Computed values

K6PuO6 (R-3); r2SCAN; bulk over shear modulus 1.44; longitudinal sound speed 3.58 km/s; transverse sound speed 2.15 km/s; mean sound speed 2.38 km/s; Debye temperature 267 K; minimum lattice thermal conductivity 0.62 W/(m K)
UCr4C4 (#87); r2SCAN; states at the Fermi level per eV per atom of its element (U 6d) 0.13; states at the Fermi level per eV per atom of its element (U 5f) 0.98; states at the Fermi level per eV per atom of its element (Cr 3d) 0.49; states at the Fermi level per eV per atom of its element (C 2p) 0.050